[r²SCAN] F1 O47 Pb24 (Pm), nonmagnetic calculation: calculated density = 9.85 g/cm³, cohesive energy (E_coh) = 3.74 eV atom⁻¹, electronic density of states at the Fermi level N(EF) = 0.026 per eV per atom
[HSE] RbBeBr3 (C2/m): computed band gap Eg = 6.0 eV
[r²SCAN] Bi1 Mg2 O6 V1 (Pnma), (2 1 2) surface plane: surface energy σ = 0.8 J/m2
[r²SCAN] TbMnO3 (P63cm): ΔHf = -3.0 eV atom⁻¹